Calculated properties

Compound, System, Theory, Remark, Shortest C–Si bond length between adsorbate and surface [Å], Intramolecular C–H bond length of the adsorbed species [Å]
CH3 adsorbed on Si-terminated PtSi(011) (axes b < a < c) precovered with 5.1 F per nm², 1.58 nm² cell, rev-vdW-DF2, "the surface itself rearranges; the layer rearranges into a higher form than its reference, and a lower one may exist", 1.87, 1.10